Ge2N8Si3Zr (space group Pm), neutral nitrogen vacancy (site 1 of 8), 42-atom cell, from the pure elements | MACE-MPA-0 (machine-learned potential) | formation energy 3.03 eV
ordered Ge1.5SnSi0.5N4 (space group Pm), neutral germanium vacancy (site 3 of 3), 28-atom cell, from the pure elements | DFT-PBE (remark: doubtful: it includes the strain energy of another functional's geometry) | formation energy 7.53 eV
CrFeO3 (space group R-3), neutral iron on the chromium site, 40-atom cell, from the pure elements | r2SCAN+rVV10 | formation energy 1.87 eV
thallium tetrafluoroaluminate (space group I4/mcm), neutral thallium vacancy, 24-atom cell, from the pure elements | DFT-r2SCAN (remark: doubtful: it includes the strain energy of another functional's geometry) | formation energy 3.31 eV
ordered Sn0.25Ge0.75 (space group P3m1), neutral germanium on the tin site (site 2 of 2), 32-atom cell, Sn-rich | PW91 (remark: doubtful: it includes the strain energy of another functional's geometry) | formation energy -0.42 eV
GaAl2PAs2 (space group P3m1), neutral Al-on-Ga antisite, 24-atom cell, from the pure elements | PET-OMat-S (machine-learned potential) | formation energy -0.30 eV
Al3As2P (space group Imm2), neutral aluminum vacancy (next to 2 As and 2 P), 30-atom cell, from the pure elements | MACE-MPA-0 (machine-learned potential) | formation energy 3.71 eV
Bi2InSbTe6, neutral antimony on the bismuth site (site 1 of 2) in a sheet, 20-atom cell, from the pure elements | DFT-PBEsol | formation energy 0.22 eV
As6In7Sb (space group I-4m2), neutral arsenic on the indium site (site 4 of 4), 28-atom cell, from the pure elements | SevenNet-l3i5 (machine-learned potential) | formation energy 1.21 eV
PdPtTe4 (space group P21/c), neutral tellurium vacancy (next to 1 Pd, 2 Pt and 1 Te), 24-atom cell, from the pure elements | r2SCAN+rVV10 (remark: doubtful) | formation energy 1.63 eV
beta-silicon nitride (space group P63/m), neutral nitrogen vacancy (site 2 of 2), 28-atom cell, Si-rich | PBE+D3(BJ) (remark: doubtful: it includes the strain energy of another functional's geometry) | formation energy 3.38 eV
ordered Ta0.5Nb0.5WS4 (space group Imm2), neutral sulfur vacancy (site 2 of 4), 24-atom cell, from the pure elements | PBE+D3(BJ) | formation energy 2.98 eV
GaAlSb2 (space group Pm), neutral Sb-on-Ga antisite (site 2 of 3), 24-atom cell, from the pure elements | PET-MAD-S 1.6+D3(BJ) (machine-learned potential) | formation energy 1.68 eV
GeTe4Zr (space group Cmc21), neutral germanium on the zirconium site, 36-atom cell, from the pure elements | PW91 (remark: doubtful: it includes the strain energy of another functional's geometry) | formation energy 3.62 eV
alpha-Ga4GeO8 (space group C2/m), neutral O vacancy (next to 1 Ga and 2 Ge), 26-atom cell, from the pure elements | PBE+D3(BJ) (remark: doubtful: it includes the strain energy of another functional's geometry) | formation energy 4.00 eV
ordered AlAs0.5P0.5 (space group P3m1), neutral aluminum on the phosphorus site (site 1 of 2), 32-atom cell, from the pure elements | DFT-PBE (remark: doubtful: it includes the strain energy of another functional's geometry) | formation energy 4.21 eV